DFT results

Compound & Symmetry & Case & experiment & Method & Remark & Result \\
\hline
Cs2GeF6 & P-3m1, No. 164 & - & - & DFT (PBEsol) & - & mean electronic relative permittivity 2.293; long-wavelength refractive index (mean over directions) 1.514; birefringence (extraordinary less ordinary index) -0.025 \\
WO2F2 & Cmcm, No. 63 & freestanding sheet, 2-layer & - & rev-vdW-DF2 & - & electron affinity 6.57 eV \\
L10 NiPd & - & - & - & LDA (VWN) & - & magnetic moment 0.51 μB per atom \\
Cs2TiBrICl4 & I4mm, No. 107 & (100) face, film 11.1 angstroms in thickness & - & PET-OMat-S (machine-learned potential) & - & surface energy 0.06 J/m² \\
In5GaSe6 & Cm & sheet, 1 layer & - & r2SCAN+D3(BJ) & doubtful & ionization energy 6.20 eV \\
TeO2 & P43212 & P substituting for O, 1 in 16 & undoped TeO2 (α, P41212): optical gap 3.75 eV & DFT (PBEsol) & - & computed widest gap near the Fermi level 1.149 eV; computed gap between filled and empty levels 0.019 eV \\
SnS2 & I-42d, No. 122 & neutral S monovacancy, calculated in a cell of 30 atoms & undoped SnS2 (P-3m1): band gap 2.31 eV & AM05 & - & computed widest gap near the Fermi level 1.628 eV; computed gap between filled and empty levels 1.628 eV \\
BaSrHfZrO6 & P4/nmm & - & - & DFT (PBEsol) & - & computed band gap 3.36 eV \\
TaMoCo6 & Amm2, No. 38 & - & - & DFT (r2SCAN) & doubtful & computed band gap 0.00 eV \\
FeB-type HfSi & - & (100) face, film 13.8 angstroms in thickness & - & optB88-vdW & - & surface energy 2.63 J/m² \\
WMo2 & P-3m1, No. 164 & - & - & DFT (PBE) & - & density of states within about 0.2 eV of the Fermi level 0.553 states/eV per atom; mean Fermi velocity 7.816 10⁵ m/s \\
AlWCN & P3m1 & (11-20) surface, 7.8 Å film & - & DFT (PBE) & - & surface energy 1.67 J/m² \\